Calculated properties

crystal & symmetry & case & functional & remark & energy of N2's fragments side by side in r2SCAN [eV] \\
\hline
B2 TiOs & Pm-3m & (110) surface & r²SCAN & on (110), nearest to Os and Ti & -1.88 \\